an O vacancy near the interface of amorphous SiO2 on amorphous InGaZnO4, 3.1 Å into the amorphous InGaZnO4 from interface 2, at a site bonded to 1 Ga + 1 In + 1 Zn; HISS (remark: one site in one model; a metastable level in HSE06; the glass itself may hold the carrier; not converged with the cell's size; a lower structure may be missing; the same calculation in HSE06 missed its lab check); ε(+2/+1) − E_VBM, a-InGaZnO4: 3.05 eV
N on O's site with added F near the interface of amorphous Al2O3 on amorphous InGaZnO4, 6.5 Å into the amorphous InGaZnO4 from interface 1; TASK (remark: one site in one model; a metastable level in HSE06; the glass itself may hold the carrier; includes a wider rearrangement of the stack; its depth differs with its charge; the same calculation in HSE06 missed its lab check); ε(+3/+2) − E_VBM, a-InGaZnO4: 1.59 eV